formula & symmetry & functional & result \\
\hline
ordered Ti2In0.5Al0.5N & P-3m1 & r2SCAN meta-GGA & bulk modulus 162 GPa \\
Fe7PtN2 & P4/mmm & r2SCAN meta-GGA & bulk modulus 207 GPa \\
TiSi2O6 & C2/c & r2SCAN meta-GGA & free path beyond which half of the heat is carried at 300 K by the Boltzmann equation in r2SCAN 29.6 nm; share of the heat-carrying phonons' scattering that is by four-phonon collisions at 300 K by the Boltzmann equation in r2SCAN 14.0 % \\
Sc4AsSe3 & Pm-3m & r²SCAN with the coupling to phonons & Sommerfeld coefficient γ in r2SCAN 14.69 mJ/(mol K²) \\
ordered Ba0.5Ca0.5Dy2O4 & Pmc2_1 & PBE0, of the electrons alone, at long wavelengths & birefringence 0.035; refractive index 1.943 \\
PtSnTe & P2_13 & r2SCAN meta-GGA & net magnetic moment 0.00 μB/atom \\
Bi2GeTe4 & R-3m & AMSET without the carriers' screening of phonons (r²SCAN's bands fitted to HSE06's, with spin-orbit coupling) & Seebeck coefficient with 10¹⁹ holes per cm³ at 600 K by AMSET 199 μV/K; rate at which polar phonons scatter holes in the pure crystal at 600 K 91.7 per ps; share of polar phonons in the pure crystal's scattering of holes at 600 K 86 %; conductivity with 10¹⁹ holes per cm³ at 600 K by AMSET 187 S/cm \\
ZrTi2N(20-23) surface & P6_3/mmc & r2SCAN meta-GGA & surface energy 1.97 J/m2 \\